[r2SCAN + dilute-defect thermodynamics] Al2Sc in No. 227, native aluminum interstitial (Al_i), Al-Sc dumbbell on Sc's site, oriented about ⟨1-11⟩ (remark: not checked against measurements): apparent activation energy of defect formation at 300 °C in the perfectly stoichiometric compound = 3.95 eV, effective formation energy at 300 °C with 0.2 at.% excess Al = 3.42 eV, effective formation energy at 300 °C with 0.2 at.% excess Sc = 4.48 eV
[r2SCAN] copper dialuminide in No. 140, suspended (110)-oriented film, 3.11 nm in thickness,, 29 atomic layers, both faces Al-terminated and cut 1.35 Å above the next Al layer, 300 K, current along [001], by projection on atomic spheres: relative contribution of atomic layer 7 from the top (copper) to the ballistic conductance = 7.6 %, relative contribution of atomic layer 8 from the top (aluminum) to the ballistic conductance = 1.5 %, relative contribution of atomic layer 9 from the top (aluminum) to the ballistic conductance = 3.1 %, relative contribution of atomic layer 10 from the top (aluminum) to the ballistic conductance = 1.5 %, relative contribution of atomic layer 11 from the top (copper) to the ballistic conductance = 7.8 %, relative contribution of atomic layer 12 from the top (aluminum) to the ballistic conductance = 1.6 %
[r2SCAN] melt-quenched amorphous InGaZnO4 (quench rate 3 K/ps), In atom (neighbours O at 2.05, 2.14, 2.29 and 2.41 Å; nearest metal Ga at 3.03 Å; 2.38 Å from the defect) with the most spin in its sphere at an O vacancy holding one H (charge 0; as H on metal; the missing O was bonded to 2 In, 1 Ga and 1 Zn; nearest metals In at 1.6 Å, Ga at 2.3 Å, Zn at 2.3 Å, In at 2.4 Å and Ga at 3.4 Å) (remark: not checked against measurements; a learned potential made the glass; it may ionize in a larger cell; this method's Ga and In couplings were 30 to 70% too small in two measured radicals; the isotropic part lacks core polarization; this form is never the stable one in HSE06): A_iso(¹¹⁵In) = 7256 MHz, A_min(¹¹⁵In) (hyperfine principal value of smallest magnitude) = 7154 MHz, middle eigenvalue of the In-115 hyperfine matrix (ordered by magnitude) = 7156 MHz, largest-magnitude principal value of the ¹¹⁵In hyperfine tensor = 7457 MHz
[HSE06 ΔSCF on r2SCAN+rVV10 geometries] a-SiO2 (4.1 OH/nm²), C atom (in a molecule with no bond to the surface; bonded to 3 H and C) of intact adsorbed Si(nPr)Cl3, coverage 0.69 per nm² (remark: its lab check passed, but had no case like this; one small patch, and a learned potential made the glass; the surface is metastable, as it has a lower form): C 1s core-electron binding energy (CEBE) from the adsorbate-free substrate's vacuum level on a scale anchored to one measured line = 289.50 eV
[PBE0-D3(BJ)//ωB97X-D3(BJ)] gas-phase dissociative ionization e⁻ + HfCl(OMe)2 → Hf(OMe)2 + Cl⁺ + 2 e⁻ (remark: not checked against measurements): thermodynamic threshold (T = 0 K) = 18.20 eV
[r2SCAN+rVV10] gaseous bis(acetylacetonato)palladium (Pd(acac)2), C atom (bonded to 3 H and C; one of 4 alike), isolated molecule: carbon–hydrogen bond length = 1.09 Å, carbon–carbon bond length = 1.50 Å
[ωB97X-D3(BJ)] gaseous ScCl3(OMe2), name: trichloro(dimethyl ether)scandium: distance from the scandium centre to a ligand chlorine atom = 2.298 Å, d(Sc–O) = 2.128 Å, smallest Cl–Sc–Cl valence angle = 116 °, maximum Cl-Sc-Cl angle = 119 °, smallest Cl–Sc–O bond angle = 95 °, θ_max(Cl–Sc–O) = 102 °
[r2SCAN with half a core hole] amorphous In-Ga-Zn oxide (In:Ga:Zn = 4:2:3), O atom (neighbours In at 2.01 Å (which has 4 O), In at 2.17 Å (6 O), In at 2.30 Å (6 O), Zn at 2.32 Å (5 O); 2.28 Å from the defect) at an O vacancy (charge +2; the missing O was bonded to 2 In and 1 Zn; nearest metals Zn at 2.0 Å, In at 2.4 Å, In at 2.6 Å, In at 3.1 Å and Zn at 3.1 Å), 1 eV broadening, energy scale calibrated to ZnO's measured peak (remark: not checked against measurements; a learned potential made the glass): absolute height of the 1st of 3 peaks in the oxygen K-edge absorption spectrum = 1.24 Mb, σ_peak (O K-edge, 2nd of 3 peaks) = 0.69 Mb, O K-edge XANES peak cross-section (peak 3 of 3) = 0.73 Mb
[r2SCAN+rVV10] fluorinated bixbyite In2O3(111) slab with 3.4 F_bridge per nm² plus 3.4 adsorbed HF per nm², removal of one surface atom as InF3(g), 1.78 nm² cell (remark: not checked against measurements; a rebuilt layer, which a real surface needn't reach; an upper bound): E_rem, lowest value among the sites found, any ligands sourced from the surface = 5.09 eV
[r2SCAN] alpha-alumina, calcium substitutional on aluminum (Ca_Al), in its lowest form at each charge (remark: not checked against measurements): V_rel (q = -1, E_F = VBM) = 12.6 Å³, relaxation volume of the defect with charge -1, electron chemical potential at the CBM = 4.6 Å³, rate of change of the formation energy with equibiaxial tensile strain in (001), charge -1, Fermi level at the top of the valence band = -473 meV/%, strain derivative of the defect formation energy under uniaxial tension along [100], charge state -1, Fermi level at the VBM = -167 meV/%
[PBEsol] TiO2 (anatase, 16 f.u.) with Al on 1 of the Ti sites and 1 Li in interstitial positions, lowest arrangement found, stress-free, space group C2, the ideal anatase cell's axes a ≤ b, single domain at 0 K and fixed strain (remark: the same calculation in r2SCAN+rVV10 missed its lab check): Tr(ε_static)/3 = 49.8, static dielectric constant along a = 60.0, static κ along the b axis = 60.0, static relative permittivity along the c axis = 29.6
[RPBE + dilute-defect thermodynamics] nickel monosilicide in No. 62, nickel vacancy (V_Ni) (remark: the same calculation in r2SCAN missed its lab check on diffusion in compounds): apparent activation energy of defect formation at 300 °C in the perfectly stoichiometric compound = 1.22 eV, effective formation energy at 300 °C with 0.2 at.% excess Ni = 2.01 eV, effective formation energy at 300 °C with 0.2 at.% excess Si = 0.12 eV
[PBE0-D3(BJ)] gaseous Ca(dmamp)2, dmamp: 1-dimethylamino-2-methyl-2-propoxo: shortest center-to-ligand Ca-O distance = 2.121 Å, maximum centre–ligand Ca–O bond distance = 2.124 Å, shortest center-to-ligand Ca-N distance = 2.498 Å, maximum centre–ligand Ca–N bond distance = 2.510 Å, central Ca atomic charge from intrinsic atomic orbitals = 1.81 e, q_Bader(Ca), central atom = 1.60 e
[r2SCAN+rVV10] (Sc, Ta) co-doped monoclinic HfO2 (P21/c) with 3.12% Sc and 3.12% Ta on the cation sites, stress-free, one quasi-random Hf30ScTaO64 cell (remark: not checked against measurements): bulk modulus K (VRH) = 191 GPa, shear modulus (Voigt–Reuss–Hill average) = 104 GPa
[DD-PBE0 on HSE06 geometries] β-Ga2O3 in C2/m, N on O's site next to a vacancy of O, charge +2, spin 1/2, on the O site with 4 Ga at a mean 2.01 Å and the O site with 3 Ga at a mean 1.87 Å, about C1 symmetry, nucleus: N with 3 Ga at 1.89 to 1.93 Å, part of the defect and with the most spin: isotropic part of the nitrogen-14 hyperfine tensor = 37.7 MHz, dipolar hyperfine coupling T of ¹⁴N (A∥ = A_iso + 2T) = 41.4 MHz, ¹⁴N NQCC = 4.04 MHz, local spin population from Voronoi analysis = 0.883 electrons
[r2SCAN with a full core hole] amorphous In-Ga-Zn oxide (In:Ga:Zn = 1:1:4), O atom (neighbours Zn at 1.95 Å (which has 4 O), In at 2.11 Å (5 O), In at 2.18 Å (5 O), Zn at 2.21 Å (5 O); 2.82 Å from the defect) at an O vacancy (charge +2; the missing O was bonded to 1 In and 3 Zn; nearest metals Zn at 2.4 Å, Zn at 2.4 Å, Zn at 2.4 Å, In at 2.6 Å and Zn at 3.1 Å), 1 eV broadening, energy scale calibrated to ZnO's measured peak (remark: not checked against measurements; a learned potential made the glass; includes a lasting rearrangement of the glass): absolute height of the 1st of 4 peaks in the oxygen K-edge absorption spectrum = 0.77 Mb, σ_peak (O K-edge, 2nd of 4 peaks) = 0.88 Mb, O K-edge XANES peak cross-section (peak 3 of 4) = 0.46 Mb, peak absorption cross section σ_peak at the oxygen K edge (4th peak out of 4) = 0.35 Mb
[r2SCAN] alpha-quartz GeO2 in P3121, Si on Ge's site: Bader charge of the Si atom in charge state 0 = 3.34 e
[ωB97M-V//ωB97X-D3(BJ)] gaseous GeH(NMe2)2, name: bis(dimethylamido)hydridogermanium (remark: not checked against measurements): first vertical ionization energy = 6.77 eV, first adiabatic ionization energy = 5.85 eV, vertical electron affinity = 0.77 eV, electron affinity (adiabatic) = 1.69 eV, VDE of the anion = 2.62 eV
[r2SCAN+rVV10//rev-vdW-DF2] the reaction CH3NCH* → CH2NCH* + H* on Si-terminated NiSi2(111) (remark: not checked against measurements; the surface itself rearranges): reaction energy relative to isolated adsorbed species, without coadsorbate interactions = 0.25 eV
[PBEsol] perovskite-type LaLuO3, (001) film at -3% biaxial strain, space group P21/m (remark: not checked against measurements): strain energy relative to the unstrained cell = 113.0 meV per formula unit, average in-plane stress (tensile positive) = -8.6 GPa
[r2SCAN] amorphous In-Ga-Zn-O (In:Ga:Zn = 1:1:2), O atom (bonded to 2 In and 2 Ga; 3.94 Å from the defect) at interstitial H (charge -1; as H on metal; nearest metals Ga at 1.6 Å, Ga at 2.4 Å, In at 2.4 Å, Zn at 2.5 Å and Zn at 3.2 Å) (remark: such values missed their lab check; a learned potential made the glass; usually not the lowest form at this charge): C_Q(¹⁷O) = 1.51 MHz, quadrupole asymmetry parameter η = 0.51
[rev-vdW-DF2] hydrogen-terminated silicon (111) surface with a single hydrogen atom on every outermost silicon atom, ordered monolayer of the alkyne C8H6 (Si-H* + R-C≡CH → Si-CH=CHR*, R = phenyl), 5.21 molecules per nm², 2 per cell (remark: not checked against measurements): per-molecule reaction energy ΔE_r (from the uncoated surface and gaseous reactant, ΔE_r < 0 favorable) = -2.30 eV, area-normalized reaction energy with respect to the uncoated substrate and the vapor (negative values favorable) = -12.0 eV/nm²
[r2SCAN+rVV10//rev-vdW-DF2] the reaction NH2* → NH* + H* on Rh(111) precovered with 6.0 NH per nm², 1.01 nm² cell (remark: the same calculation in rev-vdW-DF2 missed its lab check on clean surfaces' barriers; the slab's lower magnetic state isn't used): activation energy (E_a) relative to the adsorbed reactant state = 1.36 eV, reverse activation energy relative to the separately adsorbed products = 1.37 eV, transition-state energy relative to that on the clean surface, both referenced to the gas phase = 0.89 eV
[r2SCAN-D4//ωB97X-D3(BJ)] the gas-phase dissociative electron attachment e⁻ + AlH(SMe) → AlH⁻ + SMe (remark: not checked against measurements): thermodynamic threshold (T = 0 K) = 2.24 eV
[optB88-vdW//rev-vdW-DF2] reaction Ir(EtCp)(cod)* → Ir(EtCp)* + cod* on Al/Ir-terminated IrAl(110), cod: 1,5-cyclooctadiene (remark: this method puts whole depositions too far uphill): reaction energy relative to isolated adsorbed species, without coadsorbate interactions = -1.55 eV
[PBE0-D3(BJ)] the gas-phase reaction PH2Cl → PH2 + Cl: P-Cl bond length to the leaving ligand in the reactant = 2.064 Å, total Mayer-Wiberg bond order to the leaving ligand = 0.93, compliance-based force constant of the bond that breaks = 263 N/m, net charge on the dissociating ligand in the undissociated reactant from Bader analysis = -0.59 e, electronic dissociation energy with fragments kept at their geometries in the reactant = 337 kJ mol⁻¹
[rev-vdW-DF2] CHCHCHCHCH adsorbate on TaSi2(10-12), Si-terminated: net adsorbate charge (Bader partitioning of the electron density) = -2.07 e, Δφ on adsorption at 1.53 nm² per adsorbate = -0.48 eV, highest adsorbate normal-mode frequency (harmonic approximation) = 3036 cm^-1
[ωB97M-V/SMD//B3LYP-D4] HF attack on cluster-modeled low-k organosilicate (Si(CH3)2(OH)-OSiH3) in water with Si-O bond rupture, 3 further explicit waters, etchant at 1 mol/L, an alternative to the lowest path found, associative path (remark: this method missed its lab check): overall free-energy barrier ΔG‡ (25 °C, largest climb from the reactants or any earlier minimum) = 83.5 kJ mol⁻¹
[optB88-vdW//rev-vdW-DF2] NbF4 adsorbate on NbSi2(10-12), Si-terminated (remark: the same calculation in rev-vdW-DF2 missed its lab check on binding energies; some starts fell apart, so it may be short-lived): ΔG of adsorption at 200 °C and a pressure of 10 Pa, harmonic adsorbate model = -0.83 eV, ΔG of adsorption at 300 °C and a pressure of 10 Pa, harmonic adsorbate model = -0.56 eV, ΔG of adsorption at 400 °C and a pressure of 10 Pa, harmonic adsorbate model = -0.29 eV
[r2SCAN-D4//PBE0-D3(BJ)] the gas-phase reaction CuCp2 + H2O → CuCp(OH) + CpH (remark: not checked against measurements): 298 K reaction enthalpy = 61.8 kJ mol⁻¹
[HSE06 on r2SCAN geometries] amorphous Ga-Zn oxide (Ga:Zn = 5:1), Ga atom (neighbours O at 1.83, 1.89 and 1.90 Å; H at 1.57 Å; nearest metal Ga at 3.00 Å; 1.57 Å from the defect) at an O vacancy holding one H (charge 0; as H on metal; the missing O was bonded to 3 Ga; nearest metals Ga at 1.7 Å, Ga at 2.2 Å, Ga at 2.4 Å, Ga at 3.1 Å and Zn at 3.5 Å) (remark: not checked against measurements; a learned potential made the glass; this method's Ga and In couplings were 30 to 70% too small in two measured radicals; the isotropic part lacks core polarization; this form is never the stable one in HSE06): a_iso for ⁶⁹Ga = -116 MHz, ⁶⁹Ga principal hyperfine coupling (smallest in magnitude) = -97.0 MHz, intermediate-magnitude principal value of the ⁶⁹Ga hyperfine tensor = -123 MHz, principal value of A(⁶⁹Ga) with the largest magnitude = -128 MHz
[scalar-relativistic ωB97M-V] isolated Br⁰–Ru⁰ atom pair, lowest electronic state found, head-on collision, by centre-of-mass energy (remark: not checked against measurements): r_min(E = 1 eV) = 1.809 Å, r_min(E = 3 eV) = 1.736 Å, r_min(E = 10 eV) = 1.586 Å, r_min(E = 30 eV) = 1.380 Å, r_min(E = 100 eV) = 1.125 Å, r_min(E = 300 eV) = 0.890 Å